amorphous InGaZnO<sub>4</sub> generated with a cooling rate of 270 K/ps, O atom (bonded to 1 In, 1 Ga and 2 Zn; 3.63 Å from the defect) at an O vacancy (charge 0; the missing O was bonded to 1 In and 3 Zn; nearest metals In at 1.4 Å, Zn at 1.7 Å, Zn at 2.1 Å, Zn at 2.4 Å and Ga at 3.7 Å) | LAK on r2SCAN geometries (remark: such values missed their lab check; a learned potential made the glass) | quadrupole coupling C_Q of ¹⁷O: -3.04 MHz